- 4H-silicon carbide, Ni interstitial, 4H polytype, charge +1, spin 1/2, about Cs symmetry, nucleus: C with 4 Si at 1.85 to 2.06 Å and 1 Ni at 1.90 Å, 1.9 Å from the atom with the most spin: r2SCAN on HSE06 geometries (remark: in a test radical the isotropic part was over 25% off the all-electron value) isotropic ¹³C hyperfine coupling constant 27.7 MHz, dipolar ¹³C hyperfine coupling constant T (A∥ = a_iso + 2T) 16.2 MHz